Simulation summary

Rh3PtGa2 (P2/m, no. 10) by HISS -> calculated energy gap 0.00 eV
BaPdInSi2 (I4mm, no. 107) by DFT (r2SCAN) -> (ρλ)_c 19.81 10⁻¹⁶ Ω m²
Sc2PdCu (P4/mmm) by DFT (r2SCAN) -> mean atomic volume 17.4 Å3/atom
Ca2AlNbO6 (I4/m) by DFT (PBEsol) -> mean atomic volume 11.0 Å3/atom